DFT results

compound; case; functional; remark; quadrupole coupling C_Q of ¹⁷O [MHz]
low-density a-InGaZnO4 (ρ = 5.53 g/cm³); "O atom (bonded to 2 In and 1 Zn; 2.74 Å from the defect) at interstitial H (charge -1; as a hydroxyl; nearest metals Ga at 2.4 Å, In at 2.6 Å, In at 2.8 Å, Ga at 2.8 Å and In at 2.8 Å)"; LAK on r²SCAN geometries; "such values missed their lab check; a learned potential made the glass; the structure isn't a minimum in HSE06; metals trap two of the electrons, and in HSE06 such forms are almost never as stable as charge +1; includes a lasting rearrangement of the glass"; 4.18